hydrogen-terminated Si(001)-2×1 surface with SB steps in the rebonded configuration, reaction H* + H* → H2(g) (recombinative desorption) at the two atoms of the upper terrace's last dimer (Si-H and Si-H), 4.73 nm² supercell / transition-state theory on RPBE//r2SCAN+rVV10 (remark: r2SCAN+rVV10 missed its lab check on barriers; a bare dimer is flat rather than buckled in some state) / log k (base 10, s⁻¹), 400 °C -4.4 / log k (base 10, s⁻¹), 600 °C -0.2 / log k (base 10, s⁻¹), 800 °C 2.3 / log k (base 10, s⁻¹), 1000 °C 4.1
gas-phase reaction Ni(CO)3 → Ni(CO)2 + CO / a collision-limit estimate on CCSD(T)//PBE0-D3(BJ) (remark: not checked against measurements) / log10 k$_{∞}$ (s⁻¹), upper bound, 200 °C 2.4 / log10 k$_{∞}$ (s⁻¹), upper bound, 300 °C 5.1 / log10 k$_{∞}$ (s⁻¹), upper bound, 400 °C 7.0